Calculations on Zr2CrB2 (space group No. 127) with PBEsol (remark: not the ground state) yield a computed VBM–CBM gap of 0.00 eV.
When ZnS (P63mc) is measured, the band gap is 3.85 eV (4H). Calculations on 4H-zinc sulphide (space group No. 186) (P63mc configuration 2 prior to optimization) with PBE0@PBE yield a computed minimum direct band gap of 4.206 eV.
With EAM (force field), we obtain for FeNi2 (space group Cmmm) (-0.75% biaxial strain in the (100) plane) a volume per atom of 10.3 A^3/atom.
With r2SCAN, we obtain for YSc5In2N8 (space group No. 160) (uniaxial strain ε = +4.5% along [11-20]) a c-axis length of 62.69 Å, a calculated density of 5.481 g cm⁻³, a mean nearest-neighbour distance of 2.245 Å, a shortest bond length from Y to its first coordination sphere of 2.339 Å, a maximum distance from Y to its first-shell neighbors of 2.403 Å and an average strain perpendicular to the loading direction of -0.880 %.